Calculated properties

Within DFT-PBEsol, TlYTe2 (No. 140) (remark: doubtful) is found to have a hole effective mass (harmonic mean over directions) of 0.259 m_0.

Within DFT (LDA), La2LuAlO6 (No. 148) (remark: doubtful) is found to have a hole effective mass (harmonic mean over directions) of 1.438 m_0.